Calculated properties

F-43m TiCoSb(100) on C2/m Al2O3(100) by r2SCAN+rVV10 => ideal work of separation (W_sep) 0.911 J m-2, shortest film–substrate distance 1.97 angstrom, interfacial dipole energy 0.243 eV
P63/mmc NbSe2(0001) on P21/c Ba2TiO4(010) by r2SCAN+rVV10 => shortest film–substrate distance 3.00 angstrom, interfacial dipole energy 1.18 eV